Calculated properties

When I_Br in Cs₂SnBr₂Cl₄ (space group I4/mmm, No. 139) (1 of 8 replaced) is calculated with r2SCAN, the a-axis length is 7.670 Å, the unit cell dimension c is 10.44 Å, the mean shortest interatomic distance from the doping site is 2.818 Å and the change in cell volume per atom is 1.434 %.
We ran r2SCAN on BiRu₂AlO₆ (space group R3, No. 146) and found that its a-axis length is 5.218 Å and its unit cell dimension c is 14.43 Å.
When HfGe (space group Fm3̄m, No. 225) is calculated with r2SCAN, the a-axis length is 5.407 Å, the mass density is 10.55 g/cm^3, the mean nearest-neighbour distance is 2.703 Å and the avg. distance from Ge to its 6 NNs is 2.703 Å.
We ran PBEsol on Ca₂RuZn₃ (space group R3̄m, No. 166) and found that its a-axis length is 5.397 Å and its unit cell dimension c is 12.95 Å.
When Ta₁₉VMo₁₂ (space group I4mm, No. 107) is calculated with r2SCAN, the a-axis length is 6.427 Å and the unit cell dimension c is 26.14 Å.
We ran PBEsol on Ti_Sc in LaSc₂In₃ (space group P4/mmm, No. 123) (1 of 8 replaced) and found that its a-axis length is 3.568 Å, its unit cell dimension c is 11.19 Å, its ⟨d⟩ from the doped site to its 14 NNs is 3.238 Å and its change in cell volume per atom is -1.339 %.
When In_Mg (site 1 of 3) in Mg₅YAg₆ (space group P2/m, No. 10) (20% In doping) is calculated with r2SCAN, the a-axis length is 4.839 Å, the unit-cell edge length b is 6.657 Å, the unit cell dimension c is 7.615 Å, the ⟨d⟩ from the doped site to its 14 NNs is 3.122 Å and the change in cell volume per atom is 0.724 %.
When Sc₃Pd₂NiSn₃ (space group P31m, No. 157) is calculated with r2SCAN, the a-axis length is 7.407 Å and the unit cell dimension c is 3.541 Å.
When Ti_Y (site 1 of 2) in hexagonal YGaO₃ (space group P6₃cm, No. 185) (1 of 6 replaced) is calculated with r2SCAN, the a-axis length is 5.981 Å, the unit cell dimension c is 11.57 Å, the ⟨d⟩ from the doped site to its 7 NNs is 2.155 Å and the change in cell volume per atom is -2.759 %.
We ran r2SCAN on Au substituting for Hg in HgZn2S2Se (space group P3m1) (1 in 4) and found that its a-axis length is 3.962 Å, its unit cell dimension c is 9.864 Å, its ⟨d⟩ from the doped site to its 4 NNs is 2.458 Å and its change in cell volume per atom is -1.380 %.
When S_N (site 2 of 2) in Zr₄AuN₃ (space group P6₃/mmc, No. 194) (1 of 18 replaced) is calculated with r2SCAN, the a-axis length is 3.292 Å, the unit cell dimension c is 24.70 Å, the ⟨d⟩ from the doped site to its 6 NNs is 2.472 Å and the change in cell volume per atom is 1.687 %.
When MnZn₂WO₆ (space group R3, No. 146) is calculated with r2SCAN (remark: not the ground state), the a-axis length is 5.216 Å and the unit cell dimension c is 13.97 Å.